Computed values

Task: estimate the SCAN result for KIrSe<sub>2</sub> [R-3m, #166].
Answer: formation energy -0.76 eV/atom

Q: What does DFT (r2SCAN) give for Pt<sub>2</sub>NiAl<sub>4</sub> [R-3m, #166]?
A: The formation energy is -0.95 eV/atom.